MnPd2Pt2Zn3 [Pmmm] by r²SCAN+rVV10 -> net magnetic moment μ 0.58 μ_B/atom
SrMn2F6 [P-31m], (10-11) surface, 10.5 Å film by r2SCAN -> net magnetic moment μ 1.11 μ_B/atom
Fe-Co-Ni compound FeCo4Ni7 [P-1, #2], (001) slab, thickness t = 6.0 Å by LDA -> net magnetic moment μ 1.19 μ_B/atom
CoNiGeSi [Pmm2] by PBEsol -> net magnetic moment μ 0.08 μ_B/atom
Zr-Nb-Mn compound ZrNbMn4 [P-3m1, #164] by PBEsol -> net magnetic moment μ 0.13 μ_B/atom
manganese iron cobalt germanide (Mn6Fe4CoGe) [Amm2, #38] by optPBE-vdW -> net magnetic moment μ 1.54 μ_B/atom
Mn3Ga, (10-10) film, about 9 Å thick, with Al for the outermost Ga by PBEsol (remark: doubtful) -> net magnetic moment μ 0.36 μ_B/atom
V3Al [Pm-3n] by OFR2 -> net magnetic moment μ 0.34 μ_B/atom
magnesium vanadium oxide (MgVO3) [Cmcm, #63], (010) slab, thickness t = 15.2 Å by r²SCAN+rVV10 -> net magnetic moment μ 0.20 μ_B/atom
chromium tantalum carbide (CrTaC2) [P4/mmm, #123], (110) slab, thickness t = 6.5 Å by LDA (remark: doubtful) -> net magnetic moment μ 0.04 μ_B/atom
Co-Ag compound Co2Ag [P-3m1, #164], (10-11) slab, thickness t = 6.7 Å by r2SCAN -> net magnetic moment μ 1.25 μ_B/atom
hafnium cobalt boride (Hf2Co6B) [Fm-3m, #225], (111) slab, thickness t = 4.3 Å by r2SCAN -> net magnetic moment μ 0.65 μ_B/atom